Calculated properties

r2SCAN+DMFT at 600 K with a fixed double counting, paramagnetic predicts that tetragonal titanium nickelide (TiNi) (I4/mmm) has an Eg (DMFT, paramagnetic) of 0.0 eV, a largest single-axis instantaneous local moment from dynamical mean-field theory of 1.69 μB and a largest long-lived local moment along one axis in paramagnetic DMFT of 0.68 μB. Experimentally, TiNi (phase not stated) has a band gap of 0 eV (metallic, no gap).

r2SCAN+rVV10 gives tetragonal BeNaAsO4 (I-4) an E_form of -2.12 eV/atom.

r²SCAN predicts that tetragonal Tc2Ge (I4/mmm) has a shear modulus μ of 101 GPa and a Young's modulus (Y) of 269 GPa.

r²SCAN predicts that monoclinic W2V3 (C2/m) (spin-restricted) has a D_calc of 12.10 g/cm^3, a cohesive energy (E_coh) of 6.05 eV/atom and a total DOS at the Fermi energy of 1.052 per eV per atom.

r²SCAN gives cubic Ni4Ti3As4 (P-43m) a magnetic moment of 0.00 Bohr magnetons per atom.

r²SCAN gives orthorhombic Pt4Lu5 (Pnma) an E_form of -1.27 eV/atom.

HSE06+D3 gives triclinic C11H15BF2 (P-1) a computed band-gap energy of 4.37 eV.

r2SCAN+rVV10 predicts that Sn2Te3 (R-3m) has an E_form of -0.24 eV/atom.